Computed values

1. InGaZnO4 in a low-density amorphous state at 5.53 g/cm³, O atom (bonded to 2 In and 2 Zn at 2.02 to 2.22 Å), pristine, quenched model 6: r2SCAN (remark: such values missed their lab check; a learned potential made the glass) quadrupole coupling C_Q of ¹⁷O 1.47 MHz, field-gradient asymmetry η 0.18